- BeZn3S4 (I-42m): DFT-HSE06 (remark: doubtful: it includes the strain energy of another functional's geometry) E_form -0.99 eV atom⁻¹